Simulation summary

* Mo(C6H6)2 adsorbed on amorphous Si3N4 with 4.3 NH2 and 4.3 NH per nm², coverage 0.86 per nm², intact: r2SCAN+rVV10 (remark: one small patch, and a learned potential made the glass; the surface is metastable, as it has a lower form) net charge of the adsorbed species by Bader partitioning 0.01 e, E<sub>vac</sub>(after adsorption) − E<sub>vac</sub>(before adsorption) 0.07 eV
* adsorbed CH<sub>2</sub>NC(CH<sub>3</sub>)NC on Ru(0001): rev-vdW-DF2 net charge of the adsorbed species by Bader analysis -0.81 e, ΔΦ (after minus before adsorption) at one adsorbate per 1.02 nm² -0.62 eV, highest adsorbate normal-mode frequency (harmonic approximation) 3065 cm-1